First-principles data

When a Ga atom (bonded to 5 O; 3.69 Å from the defect) at an O vacancy (charge 0; the missing O was bonded to 2 In and 1 Ga; nearest metals Ga at 1.6 Å, In at 1.7 Å, In at 2.7 Å, In at 2.9 Å and Ga at 3.4 Å) in non-crystalline In-Ga oxide of metal composition In:Ga = 1:2 is calculated with r²SCAN (remark: such values missed their lab check; a learned potential made the glass; the sign means little, as η is near 1), the ⁷¹Ga NMR quadrupolar coupling parameter C_Q is 23.1 MHz and the asymmetry ηQ of the quadrupole coupling tensor is 0.91.